Calculated properties

PBEsol run on Pd6Ag2B (Fm-3m) (remark: without LO-TO splitting) finished: ω_max(Γ) = 552 1/cm
PBEsol run on YAgGe (P63mc) (remark: without LO-TO splitting) finished: ω_max(Γ) = 205 1/cm
Stillinger-Weber (force field) run on CdZn4S3Te2 (R3m), +0.75% biaxial strain in the (11-20) plane (remark: without LO-TO splitting) finished: ω_max(Γ) = 433 1/cm
r²SCAN run on ordered KIn0.5Ga0.5H2 (Amm2) (remark: without LO-TO splitting) finished: ω_max(Γ) = 1622 1/cm
r²SCAN run on CdInAlSe3Te (P1), +2.4% [100] uniaxial strain (remark: without LO-TO splitting) finished: ω_max(Γ) = 351 1/cm
PET-OMat-S (machine-learned potential) run on Ti2InZn (P4/mmm) (remark: without LO-TO splitting) finished: ω_max(Γ) = 233 1/cm
PBEsol run on MgZnO2 (R3m), -1.5% uniaxial strain along [11-20] (remark: without LO-TO splitting) finished: ω_max(Γ) = 545 1/cm
PET-OMAD-S (machine-learned potential) run on Ca2Au3Si (Pmm2) (remark: without LO-TO splitting) finished: ω_max(Γ) = 322 1/cm